Simulation summary

formula  symmetry  system  theory  mean lattice constant a (of the host's cell) [Å]  mean lattice constant b (of the host's cell) [Å]  mean lattice constant c (of the host's cell) [Å]
W  Im-3m  ordered S-for-W substitution (1 per 16 W sites), neutral W15S supercell, space group P4mm  RPBE  3.194  3.192  3.192